lead tellurite (PbTeO3) (space group Cc) by r2SCAN, static, by perturbation theory → static powder SHG coefficient 3.62 pm/V, maximum static nonlinear optical coefficient d over all directions for parallel polarisations 5.53 pm/V
NaCdSb3O6 (space group P3) by r2SCAN, static, by perturbation theory → static powder SHG coefficient 19.39 pm/V, maximum static nonlinear optical coefficient d over all directions for parallel polarisations 28.57 pm/V